Within r2SCAN+SOC, C₂Sc (#12) is found to have a density of states within about 0.2 eV of the Fermi energy of 0.091 states/eV per atom.
TiMo2Co (Imm2) (spins up-up-down-down) was studied in r2SCAN (remark: doubtful), where its energy referenced to the solution from a parallel initial spin alignment equals 3.852 meV per Co atom.
Ni₄RhTa (#216) was studied in HSE06, where its cell volume per atom equals 12 Å3/atom.
Cu₄MgP₂ (#166) was studied in r2SCAN, where its cell volume per atom equals 14 Å3/atom.